First-principles data

| Formula | Space group | Method | Drude plasma frequency [eV] | rms electron group velocity at EF [×10⁵ m/s] | ρ0λ product [×10⁻¹⁶ Ω m²] | Lowest plasma frequency ωp [eV] | Maximum Drude plasma frequency [eV] | Best-axis ρλ [×10⁻¹⁶ Ω m²] |
|---|---|---|---|---|---|---|---|---|
| Zr₃CrAl₃Ge₂ | P-62m | DFT-r2SCAN | 2.07 | 2.11 | 28.1 | 1.97 | 2.26 | 23.5 |
| Pd₄Cu₃Zn | I4/mmm | DFT-r2SCAN | 5.68 | 8.58 | 13.4 | 5.63 | 5.79 | 12.8 |
| HfCu₁₂ | I4/mmm | DFT-r2SCAN | 4.75 | 5.41 | 12.7 | 3.95 | 5.10 | 11.2 |
| Sc₅Co₂In₄ | Pbam | DFT-r2SCAN | 2.65 | 3.34 | 25.6 | 1.67 | 3.54 | 16.9 |
| La₂MgZn₆ | P-3m1 | DFT-r2SCAN | 4.47 | 4.87 | 13.2 | 4.43 | 4.53 | 12.3 |
| BaCoZn2Ga | P4/mmm | DFT-r2SCAN | 1.80 | 3.15 | 58.3 | 1.72 | 1.94 | 49.2 |
| Fe₃Zn₄ | I4/mmm | DFT-r2SCAN | 6.40 | 7.98 | 11.2 | 5.98 | 6.61 | 9.79 |
| Y6Ru5Pt | Immm | DFT-r2SCAN | 5.60 | 6.96 | 11.2 | 5.11 | 6.10 | 9.35 |